Computed values

| formula | space group | system | theory | remark | result |
|---|---|---|---|---|---|
| O-site F in amorphous In-Zn mixed oxide ([In]:[Zn] = 1:2) | - | O site, pre-defect bonds to Zn of 1.86/1.90/1.90 Å, EF = EC, vs. ½F2 and ½O2 | HISS | a learned potential made the glass; not checked against measurements; one site in one model | E_form, charge state +1 -1.09 eV; E_form, charge state -1 0.76 eV |
| hexagonal TiB2 | P6/mmm | neutral titanium vacancy (VTi), rich limits from the elemental reference phases or the onset of spontaneous vacancy formation, neglecting secondary compound phases | DFT (r2SCAN) | not checked against measurements; may not be converged with the cell's size | formation energy under Ti-rich conditions 5.19 eV; formation energy under B-rich conditions 1.82 eV |
| CHOH adsorbed on the Mo(110) surface precovered with 7.1 × 10^14 F atoms/cm² | - | simulation cell of 1.12 nm² in the surface plane | optB88-vdW//rev-vdW-DF2 | the same calculation in rev-vdW-DF2 missed its lab check on clean surfaces; the layer rearranges into a higher form than its reference, and a lower one may exist | formation energy relative to CH4(g), H2O(g) and H2(g) 1.38 eV |
| ring fragment cyclo[C(CHC)CHCHCHCH] adsorbed on the Al-terminated RuAl(100) facet | - | - | optB88-vdW//rev-vdW-DF2 | the same calculation in rev-vdW-DF2 missed its lab check | E_f (vs. CH4(g), H2(g)) 8.10 eV |
| single Cl-for-O substitution in a low-density model of amorphous InGaZnO4 at 5.53 g/cm³ | - | EF = EC, μ = ½E(Cl2) and ½E(O2), site with original d(O–Ga) = 1.86 Å, d(O–Zn) = 1.96 Å, d(O–In) = 2.11 Å | HSE06 (relaxed in HSE06) | a learned potential made the glass; not checked against measurements; one site in one model | E_form, charge state +1 1.33 eV; E_form, charge state -1 1.75 eV |
| B(ads) on Ir(111) | - | - | optB88-vdW//rev-vdW-DF2 | the same calculation in rev-vdW-DF2 missed its lab check | E_f (vs. BH3(g), H2(g)) -1.31 eV |
| one Cl atom replacing one O atom in amorphous In-Ga-Zn oxide (In:Ga:Zn atomic ratio 10:1:1) | - | Fermi level at the conduction band edge, reference states ½Cl2 and ½O2, oxygen site with original nearest neighbors Ga (1.84 Å) and In (2.04, 2.14 Å) | HISS | a learned potential made the glass; not checked against measurements; one site in one model; the ion has left its site, so it's more like an interstitial near a neutral vacancy; includes a lasting rearrangement of the glass | E_form, charge state -1 2.55 eV |
| substitutional N at the O site in amorphous Ga2O3 | - | O site, pre-defect bonds to Ga of 1.86/1.86/1.91 Å, EF = EC, vs. ½N2 and ½O2 | hybrid DFT (HSE06) | a learned potential made the glass; not checked against measurements, and a related check on crystals missed; a single hole may be bound too weakly; one site in one model | E_form, charge state 0 4.97 eV |
| O-site N in amorphous Ga-Zn mixed oxide ([Ga]:[Zn] = 2:1) | - | for EF at the conduction band minimum and ½N2 and ½O2 reservoirs, at the oxygen site formerly bound to gallium at 1.81 and 1.88 Å and zinc at 1.99 Å | HISS | a learned potential made the glass; not checked against measurements, and a related check on crystals missed; a single hole may be bound too weakly; one site in one model | E_form, charge state 0 4.59 eV |
| H_i near the a-HfO2/a-InGa3Zn2O8 interface | - | 4.9 Å inside a-InGa3Zn2O8 from interface 1, coordinated by 1 O (q = +1) or by 1 Ga and 1 Zn (q = -1), EF = EV of a-InGa3Zn2O8, H2 molecule reference | HISS | one site in one model; a charge may be bound only by the small cell; not checked against measurements | E_form(q = 0) 2.53 eV |
| CH2CH* on the Ni-terminated δ-Ni2Si(100) surface (axes b < a < c) | - | - | r²SCAN+rVV10//rev-vdW-DF2 | the same calculation in rev-vdW-DF2 missed its lab check | E_f (vs. CH4(g), H2(g)) 1.87 eV |
| Ru(PF3)2 on Ru/Si-terminated RuSi(110) (CsCl prototype) | - | - | rev-vdW-DF2 | this method missed its lab check | formation energy relative to Ru(s), HF(g), PH3(g) and H2(g) -4.48 eV |